Simulation summary

GFN1-xTB (tight binding) predicts that In2PAs (P-4m2) has an elastic stiffness coefficient c44 of 23.30 GPa, a νH of 0.360, a hardness (Vickers, empirical estimate) of 2.815 GPa, a longitudinal wave speed cL in a polycrystal of 4.086 km/s, a shear sound speed (polycrystalline) of 1.910 km/s and a θD from the mean sound velocity of 212.7 K.